Calculated properties

When a neutral Sn-on-Mg antisite (4-fold site) in Mg4SnSiO8 [C2/m] (28-atom cell, from the pure elements) is calculated with HSE06, the energy of formation is 4.84 eV.
When a neutral Ga vacancy in Ti3GaN2 [P63/mmc] (48-atom cell, from the pure elements) is calculated with PET-OMat-S (machine-learned potential), the energy of formation is 2.45 eV.
When a neutral missing Mo atom in MoNi3 [Pm-3n, cubic] (Ni-rich limit, 32-atom supercell) is calculated with TM (remark: doubtful: it includes the strain energy of another functional's geometry), the energy of formation is 3.09 eV.
When a neutral missing Ge atom (next to 3 Si and 1 Sn) in ordered Sn0.2Ge0.6Si0.2 [Cm, monoclinic] (vs. pure elements, 30 atoms/cell) is calculated with vdW-DF-cx (remark: doubtful: it includes the strain energy of another functional's geometry), the energy of formation is 0.86 eV.
When a neutral missing Zr atom in ZrRuAu2 [P4/mmm, tetragonal] (vs. pure elements, 32 atoms/cell) is calculated with PET-MAD-S 1.6 (machine-learned potential), the energy of formation is 3.63 eV.
When a neutral missing Ta atom in YTaCo4B4 [P4/mmm, tetragonal] (vs. pure elements, 40 atoms/cell) is calculated with PET-OMat-S (machine-learned potential), the energy of formation is 3.50 eV.
We ran r2SCAN on a neutral Sb-on-Ga antisite (site 2 of 5) in InGa5P3Sb3 [P1, triclinic] (vs. pure elements, 24 atoms/cell) (remark: doubtful) and found that its energy of formation is 2.11 eV.
We ran PET-OMat-S (machine-learned potential) on a neutral missing Te atom (site 1 of 3) in Hf2TiSe3Te3 [P3m1, trigonal] (vs. pure elements, 36 atoms/cell) (remark: doubtful: it includes the strain energy of another functional's geometry) and found that its energy of formation is 2.46 eV.
We ran r2SCAN-L on a neutral Ru vacancy (site 2 of 2) in Ti5Ru4Ga [P4/mmm] (40-atom cell, from the pure elements) (remark: doubtful: it includes the strain energy of another functional's geometry) and found that its energy of formation is 2.22 eV.
When a neutral missing In atom (site 2 of 4) in In6N2P3As [Cm, monoclinic] (vs. pure elements, 36 atoms/cell) is calculated with PBEsol+D3(BJ) (remark: doubtful: it includes the strain energy of another functional's geometry), the energy of formation is 2.65 eV.
When a neutral missing Cl atom in Cs2PtCl2Br2 [Pmm2, orthorhombic] (vs. pure elements, 28 atoms/cell) is calculated with WC (remark: doubtful: it includes the strain energy of another functional's geometry), the energy of formation is 3.17 eV.
When neutral interstitial Cu in Ag7Cu [I4/mmm, tetragonal] (Ag-rich limit, 32-atom supercell) is calculated with r2SCAN, the energy of formation is 1.49 eV.
When a neutral Ba interstitial in Ba2AgZn3Sn4 [P-4m2] (30-atom cell, from the pure elements) is calculated with HSE06 (remark: doubtful: it includes the strain energy of another functional's geometry), the energy of formation is 3.54 eV.
We ran PBEsol on a neutral missing N atom (site 3 of 3) in In2NAs [P1, triclinic] (vs. pure elements, 24 atoms/cell) and found that its energy of formation is 0.29 eV.
When neutral interstitial Bi in CaLa2Bi9 [P4/mmm, tetragonal] (vs. pure elements, 24 atoms/cell) is calculated with PBEsol, the energy of formation is 2.03 eV.
We ran HSE06 on a neutral Hf vacancy (3-fold site) in Hf3SnN2 [P63/mmc] (36-atom cell, from the pure elements) (remark: doubtful: it includes the strain energy of another functional's geometry) and found that its energy of formation is 2.16 eV.
We ran PBEsol on a neutral S-on-Rh antisite in RhBiS2 [R-3m, rhombohedral] (vs. pure elements, 28 atoms/cell) and found that its energy of formation is 2.62 eV.
We ran LDA on a neutral missing U atom in UAs [Pm-3m, cubic] (As-rich limit, 32-atom supercell) (remark: doubtful: it includes the strain energy of another functional's geometry) and found that its energy of formation is -0.62 eV.
When a neutral missing Cu atom in ordered CuI0.75Cl0.25 [P-43m, cubic] (vs. pure elements, 32 atoms/cell) is calculated with PET-OMAD-S (machine-learned potential), the energy of formation is -0.62 eV.
When a neutral Co interstitial in YbCoIn5 [P4/mmm] (28-atom cell, from the pure elements) is calculated with PBEsol, the energy of formation is 1.12 eV.
When neutral interstitial Co in Co7Ge4 [P-6m2, hexagonal] (Co-rich limit, 33-atom supercell) is calculated with PET-OMat-S (machine-learned potential), the energy of formation is -0.32 eV.
We ran r2SCAN on a neutral missing Zn atom (5-fold site) in Y2Zn5Si [P2_1/m, monoclinic] (vs. pure elements, 32 atoms/cell) and found that its energy of formation is 1.48 eV.
We ran r2SCAN on a neutral In-on-La antisite in La2Zn3InAl4 [P-4m2] (30-atom cell, from the pure elements) and found that its energy of formation is 3.65 eV.
We ran PBEsol on a neutral Hf-on-Ta antisite (site 2 of 3) in HfTa5C6 [P4/mmm] (48-atom cell, from the pure elements) (remark: doubtful) and found that its energy of formation is -0.78 eV.